{"formula": "yttrium atom replacing molybdenum next to a missing sulfur atom in a free-standing 2H-MoS2 monolayer", "xc": "HSE", "remark": "such sites, shapes and spins missed their lab check", "nearest-neighbour Y–S distance in charge state -2 [angstrom]": 2.57, "atomic charge of Y by Bader partitioning, total charge -2 [e]": 1.75}